PdZrAs2, (100) film, about 8 Å thick (on the ordered crystal's own axes), with Zn for the outermost Pd / GGA-PBEsol / mean nearest-neighbour distance: 2.615 Å / z$_{max}$ − z$_{min}$ of the atomic positions: 6.118 Å / distance from a substituted site to the nearest host atom in the film: 2.524 Å
HfCo$_{2}$Ga$_{5}$ (I4/mmm) / GGA-PBEsol / average volume per atom: 14 Å3/atom